Calculated properties

Compound; Symmetry; System; Theory; Result; experiment
R8 Ge; R-3, No. 148; -; DFT-PBE; "lattice constant a 10.02 Å; lattice constant c 5.970 Å"; -
TiCuAl4; I4/mmm, No. 139; lead substitutional on aluminum (PbAl), 1 in 16; DFT-PBEsol; "lattice constant a 6.341 Å; lattice constant c 5.541 Å; mean distance from the doped site to its 6 nearest neighbours 2.774 Å; change in volume per atom 1.540 %"; -
AlNbO4; Pnc2, No. 30; -; DFT-PBEsol; "lattice constant a 4.822 Å; lattice constant b 4.601 Å; lattice constant c 5.445 Å; density 5.056 g/cm³; mean distance to the nearest neighbour 1.885 Å; shortest distance between two atoms 1.844 Å"; -
ordered Ba0.5Sr0.5TiO3; Cm, No. 8; -; DFT-PBEsol; "lattice constant a 5.578 Å; lattice constant b 5.569 Å; lattice constant c 7.874 Å"; -
WMoGe2Si2; P4mm; -; DFT-PBEsol; "lattice constant a 3.252 Å; lattice constant c 8.011 Å"; -
MgTiTa2O8; P2, No. 3; ruthenium substitutional on tantalum (RuTa) (6-fold site), 1 in 4; DFT-PBEsol; "lattice constant a 4.618 Å; lattice constant b 5.626 Å; lattice constant c 4.995 Å; mean distance from the doped site to its 6 nearest neighbours 1.950 Å; change in volume per atom -1.047 %"; -
δ′-NbN; P63/mmc; P substituting for N, 25% P; DFT-PBE; "lattice constant a 3.051 Å; lattice constant c 5.932 Å; mean distance from the doped site to its 6 nearest neighbours 2.534 Å; change in volume per atom 11.61 %"; -
AgCu7O4; P2/m, No. 10; nitrogen substitutional on oxygen (NO) (4-fold site), 1 in 8; DFT-PBEsol; "lattice constant a 4.297 Å; lattice constant b 5.724 Å; lattice constant c 6.452 Å; mean distance from the doped site to its 4 nearest neighbours 1.797 Å; change in volume per atom -0.352 %"; -
BaAlBO3F2; P-62c, No. 190; strontium substitutional on barium (SrBa), 1 in 6; DFT-PBEsol; "lattice constant a 4.862 Å; lattice constant c 9.263 Å; mean distance from the doped site to its 12 nearest neighbours 2.815 Å; change in volume per atom -1.443 %"; -
B32 LiGa; -; -; DFT-r2SCAN; lattice constant a 6.167 Å; a = 6.19 Å (NaTl type)
2H-WS2; P63/mmc; As substituting for S, under +2.4% of biaxial strain in the (0001) plane, 1 in 16; PBE+D3(BJ); "lattice constant a 3.229 Å; lattice constant c 11.96 Å; mean distance from the doped site to its 3 nearest neighbours 2.542 Å; change in volume per atom -0.747 %"; -
CdZnAsI; R3m, No. 160; -; DFT-PBEsol; "lattice constant a 4.426 Å; lattice constant c 21.38 Å"; -